Computed values

Cl on O's site in amorphous Ga-Zn oxide (Ga:Zn = 1:2) (at an O site originally bonded to Zn at 1.90 Å, Zn at 1.92 Å, Zn at 1.95 Å, Zn at 2.04 Å) was studied in HSE06 (remark: a learned potential made the glass; not checked against measurements; one site in one model; may include the glass's own relaxation; includes a lasting rearrangement of the glass), where its Fermi level, counted upwards from the conduction band minimum, at which the ion takes two electrons and parts into a neutral O vacancy and a distant ion (charge +1) equals -0.33 eV.

An O atom (bonded to 3 Ga; 3.34 Å from the defect) at interstitial H (charge -1; as a hydroxyl; nearest metals Ga at 2.4 Å, Ga at 2.5 Å, In at 2.6 Å, Ga at 2.8 Å and In at 3.2 Å) in a-In–Ga–Zn–O with cation ratio In:Ga:Zn = 2:3:1 was studied in r2SCAN (remark: such values missed their lab check; a learned potential made the glass; the structure isn't a minimum in HSE06; metals trap two of the electrons, and in HSE06 such forms are almost never as stable as charge +1), where its NQCC C_Q for ¹⁷O equals 6.07 MHz and its electric field gradient asymmetry parameter equals 0.24.

As1 In1 (F-43m, cubic) (tensile loading in the [221] direction, uniaxial stress state) was studied in r2SCAN (remark: not checked against measurements), where its nominal tensile strain at the stress maximum equals 20 %.

Within r2SCAN, the recoil ejection of HfBr2 from the surface of monoclinic HfO2(-111), starting from the bare surface, with 2 Br put in place of O at 3.1 per nm² (outward-normal kick to the whole HfBr2 group incl. shared ligands, 4 Hf-O and 3 Br-Hf bonds to the surface, Hf 2.50 Å below the highest atom, 1.31 nm² cell, 0 K) (remark: not checked against measurements) is found to have a ΔE for removal of neutral HfBr2 to infinity (all atoms frozen) of 19.05 eV.

Within HSE06, the boron-gallium pair (B_Al–Ga_Al) in Al1 N1 (charge +1, spin 1/2, about C1 symmetry, nucleus: Al with 4 N at 1.86 to 1.88 Å, 1.88 Å from the atom with the most spin, the lower in isotropic coupling's size of 2 such) (remark: the isotropic part lacks core polarization) is found to have a ²⁷Al Fermi contact coupling A_iso of -28.2 MHz and a b(²⁷Al) = (A∥ − A_iso)/2 of 1.23 MHz.

ZrO2:Al (monoclinic P21/c, 6.25 cat.% Al, compensating V_O at 1.56% of O sites, dopants sequentially filling adjacent cation planes ⊥ polar-phase c axis) (no external stress, supercell composition Zr30Al2O63) was studied in PBEsol (remark: not checked against measurements), where its calculated energy gap (counting any defect levels) equals 3.61 eV.

One impact of a neutral 25 eV Ar atom on freestanding monolayer h-BN (θ = 0°, impact parameters 0.71 Å to the topmost B and 0.73 Å to the topmost N, T = 0 K, depth z positive into the slab from the highest host atom, z < 0 above it) was studied in r2SCAN molecular dynamics (remark: one trajectory, not a mean), where its kinetic energy of the target slab 81.5 fs into the simulation equals 12.70 eV, its kinetic energy of the target slab 110.1 fs into the simulation equals 12.11 eV, its kinetic energy of the target slab 150.4 fs into the simulation equals 12.55 eV and its kinetic energy of the target slab 192.3 fs into the simulation equals 11.04 eV.

The strontium-tungsten pair (Sr_Hf–W_Hf) in Hf1 O4 Zr1 (Pc, monoclinic) (ordered phase of the alloy, minimum-energy defect configuration at each q) was studied in HSE06 (remark: not checked against measurements), where its acceptor ionization energy (0/1−) equals 3.44 eV, its shift per unit pressure of the (0/-1) defect level measured from the valence band edge, ET − EV equals 3 meV/GPa and its pressure dependence of the (0/-1) level depth below EC, d(EC − ET)/dP equals 8 meV/GPa.

gaseous InMe2(hfac) (name: (hexafluoroacetylacetonato)dimethylindium) was studied in G0W0@ωB97X-D3(BJ)//ωB97X-D3(BJ), where its ionization energy of occupied level 1, counted from the highest, degenerate levels grouped equals 9.6 eV.

Pt on Ga's site in wurtzite GaN (P63mc) (charge -1, 2 unpaired electrons, no free-carrier scattering, 1e20 defects/cm³) was studied in PBEsol (partly with r2SCAN force constants) + T-matrix and Boltzmann transport (remark: the same calculation in r2SCAN missed its lab check on dopants that give free carriers; the defect's scattering is probably a little low; leaves out scattering by the defect's spin or reorientation), where its mean defect-induced phonon scattering rate at 1 THz equals 12 ns⁻¹, its mean defect-induced phonon scattering rate at 1.5 THz equals 270 ns⁻¹, its mean defect-induced phonon scattering rate at 2 THz equals 34 ns⁻¹, its mean defect-induced phonon scattering rate at 3 THz equals 75 ns⁻¹, its mean defect-induced phonon scattering rate at 4 THz equals 90 ns⁻¹ and its mean defect-induced phonon scattering rate at 6 THz equals 72 ns⁻¹.

Within RPBE on r2SCAN geometries, amorphous Ni50Zr50 with one added Hf atom (initial guess: largest voids, structure relaxed, mean across sites) (remark: not checked against measurements; a learned potential made the glass; other atoms move most in some hops) is found to have a solution energy at the easiest hop's saddle against bulk Hf of 1.41 eV.

The nearest metal to an H on metal at an O vacancy holding two H (charge +2) in amorphous form of In2O3 was studied in HSE06 ΔSCF on r2SCAN geometries (remark: not checked against measurements; a learned potential made the glass; without the cell's charged background, about 0.2 eV higher per unit of positive charge), where its In 3d XPS binding-energy shift from the element's average in the defect-free film (mean over 7 In-occupied sites) equals 0.37 eV, its lowest shift in In 3d core-electron binding energy (ΔCEBE) among 7 indium sites, measured from the indium mean in the defect-free film equals 0.06 eV and its In 3d binding energy minus its mean over In atoms in the defect-free film, highest of 7 sites where the atom in question is In equals 0.71 eV.